## bare Ir(111), reacted WOCl4 (split into Cl3OW (on Ir) and Cl (on Ir)), coverage 0.98 per nm²
r²SCAN on r²SCAN+rVV10 geometries results
remark: other products may be lower
work function (WF) of the surface with the adsorbed species: 5.33 eV

## orthorhombic hafnia in Pca21, K-on-Hf substitution (K_Hf)
r²SCAN with HSE06 band edges + a polaron self-interaction correction results
remark: a charge may not be stable
zero-phonon transition energy for electron capture by the q = -2 defect: 4.30 eV
lattice relaxation energy for electron capture by the -2 charge state: 1.44 eV
mean phonon energy of the q → q − 1 electron-capture transition with q = -2: 62 meV
lower limit of the Huang-Rhys parameter for electron capture at q = -2: 23.4
classical barrier height E_b for radiationless electron capture at defect charge -2: 1.41 eV
emission bandwidth at room temperature for electron capture by a center of charge -2: 0.77 eV

## Ba5Sn3 in I4/mcm, r2SCAN structure
PBEsol + Boltzmann transport with a constant mean free path results
remark: the same calculation in r2SCAN missed its lab check; so anisotropic that a polycrystal's value can lie far from the mean
apparent carrier density 1/(e·abs(⟨R_H⟩)) at 295 K: 0.252 ×10²² cm⁻³
ratio of Hall mobility to mean free path (in nm) at 295 K: 2.34 cm² V⁻¹ s⁻¹

## single B-for-Si substitution 5.0 Å under the mixed Ni–Si termination of NiSi(010), lattice constants ordered b < a < c
RPBE on rescaled rev-vdW-DF2 geometries results
remark: the same calculation in rev-vdW-DF2 missed its lab check on pure metals
substitution energy of B for Si (B referenced to gas-phase BH3 minus 3/2 H2, Si to solid Si): 0.38 eV

## zinc-blende SiGe, Y-on-Si substitution (Y_Si), ordered alloy, total magnetic moment 0 μB for q = +1 and 1 μB for q = 0
HISS results
remark: this method missed its lab check
(0/+) defect level above the top of the valence band: 0.13 eV
(0/+) defect level below the bottom of the conduction band: 1.22 eV

## a-InGaZnO4 at a low density of 5.53 g/cm³, O atom (bonded to 1 In and 2 Ga; 3.27 Å from the defect) at interstitial H (charge -1; as a hydroxyl; nearest metals Ga at 2.4 Å, Zn at 2.5 Å, In at 3.1 Å, Ga at 3.4 Å and Zn at 3.6 Å)
r2SCAN meta-GGA results
remark: such values missed their lab check; a learned potential made the glass; metals trap two of the electrons, and in HSE06 such forms are almost never as stable as charge +1; includes a lasting rearrangement of the glass
¹⁷O quadrupole coupling C_Q (eQV_zz/h): 5.51 MHz
asymmetry parameter of the nuclear quadrupole interaction: 0.20

## wurtzite Al0.75Sc0.25N with Gd on 8.33% of the cation sites, stress-free, one quasi-random Al32Sc12Gd4N48 cell
DFT-LDA results
remark: the same calculation in r2SCAN+rVV10 missed its lab check
in-plane optical dielectric constant (perpendicular to c): 5.52
ε∞ (E ∥ c): 5.74

## α-cristobalite SiO2(101) with 4.9 single silanols per nm², N atom (in C12H33N4Ti; bonded to 2 C and Ti; N-C 1.45 to 1.46 Å, N-Ti 1.90 Å; one of 2 alike) of reacted Ti(NEtMe)4 (turned into C12H33N4Ti (with H from the slab, on O)), coverage 0.61 per nm²
r²SCAN+rVV10 results
remark: other products may be lower
height relative to the topmost heavy atom of the surface before adsorption: 2.1 Å